DFT results

When the O atom (of those within 4 Å) whose 1s level changes most at an O vacancy (charge +2) in amorphous InGaZnO4 (cooled at 3 K/ps) is calculated with LAK with a full core hole on r2SCAN geometries (remark: such values missed their lab check; a learned potential made the glass; some sites aren't minima in HSE06; some sites include a lasting rearrangement of the glass), the onset of the O K-edge absorption (where the cross-section reaches 0.25 Mb, with 1 eV broadening, calibrated to ZnO's measured peak, mean over 38 sites) is 531.66 eV, the onset of the O K-edge absorption (where the cross-section reaches 0.25 Mb, with 1 eV broadening, calibrated to ZnO's measured peak, lowest of 38 sites) is 529.90 eV, the onset of the O K-edge absorption (where the cross-section reaches 0.25 Mb, with 1 eV broadening, calibrated to ZnO's measured peak, highest of 38 sites) is 532.57 eV, the scatter (1σ) of the onset of the O K-edge absorption (over 38 sites) is 0.60 eV, the onset of the O K-edge absorption (where the cross-section reaches 0.25 Mb, with 1 eV broadening, calibrated to ZnO's measured peak, mean over the 4 sites where it's bonded to 2 In and 2 Ga) is 532.23 eV and the onset of the O K-edge absorption (where the cross-section reaches 0.25 Mb, with 1 eV broadening, calibrated to ZnO's measured peak, mean over the 5 sites where it's bonded to 2 In, 1 Ga and 1 Zn) is 531.88 eV.